V_O near the SiO<sub>2</sub>/Si(111) interface, 3.8 Å into the a-SiO<sub>2</sub> layer from interface 2, bonded to 2 Si, E<sub>F</sub> at E<sub>V</sub>(Si), reference: O<sub>2</sub> molecules / r²SCAN (remark: one site in one model; not checked against measurements) / formation energy (charge +2) 8.14 eV / formation energy (charge +1) 8.01 eV / formation energy (charge 0) 6.13 eV
hydrogenated amorphous silicon carbonitride (SiCN:H) with 39% H (modelled as Si36N22C28H54), reaction Si-N + HF → Si-F + H-N of one molecule with one Si-N bond, mean over 3 typical bonds / rev-vdW-DF2 on r2SCAN+rVV10 geometries (remark: the same calculation in r2SCAN+rVV10 missed its lab check on reaction energies; the glass is a bond-switching model; at some sites the attacked bond doesn't fully break) / reaction energy (from the free gas and the empty glass, negative if favourable) -0.13 eV
vacuum-separated Hf<sub>0.5</sub>Zr<sub>0.5</sub>O<sub>2</sub> (001) slab containing 3 cation planes and constructed from the non-centrosymmetric orthorhombic structure (space group Pca2_1), spontaneous polarization along c, Hf/Zr/Hf/Zr plane sequence, bare slab / HSE06 on r2SCAN+rVV10 geometries (remark: not checked against measurements; includes the effect of the field from its faces' net charge; it may have no barrier to the lower form; only metastable) / excess energy per surface area (mean of both faces, relative to the crystal) 2.155 J/m² / energy relative to the bulk monoclinic (P21/c) phase 1252.9 meV per cation
bare m-ZrO<sub>2</sub>(-111) surface, etch step HBr(g) → Br (on 1 Zr) + H (on 1 O) (HBr splitting its H-Br bond, starting over Zr and O), simulation cell with a 1.33 nm² cross-section parallel to the surface / r2SCAN+rVV10 (remark: not checked against measurements; no saddle was found) / activation barrier (from the start of the path) 0.00 eV
the gas-phase ion-pair formation e⁻ + RhCp(PF3) → Rh(PF3)⁺ + Cp⁻ + e⁻ / PBE0-D3(BJ)//ωB97X-D3(BJ) (remark: not checked against measurements; a ground state's spin is unsure) / thermochemical threshold energy at 0 K 8.82 eV
Ti/γ-TiAl(110) (Al-terminated), 1.37 nm² of surface per periodic cell / RPBE//rev-vdW-DF2 (remark: not checked against measurements; lies above a mixture of thinner and denser layers in rev-vdW-DF2; the program warned about an electronic state) / mean formation energy per adsorbate (7.3 per nm², against Ti(s)) 0.25 eV / mean formation energy per adsorbate (8.8 per nm², against Ti(s)) 0.23 eV
Σ67 (337)[1-10] symmetric tilt grain boundary in fcc Rh / r²SCAN (remark: a lower structure may exist) / shortest Rh-Rh distance 2.46 Å
splitting of the silicon–nitrogen bond of Si(OH)<sub>2</sub>-NH in the Si(OH)<sub>2</sub>NH(SiH<sub>2</sub>NH) ring, a molecular model of silicon nitride, on reaction with H<sub>3</sub>PO<sub>4</sub> in water, 1 M etchant, 3 more waters treated explicitly, associative channel / ωB97M-V/C-PCM//B3LYP-D4 (remark: this method missed its lab check; no saddle was found, so a constrained structure stands in for it) / Gibbs energy of the first transition state relative to the separated reactants (Si-O forms and 3 H transfers, 25 °C) 9.5 kJ/mol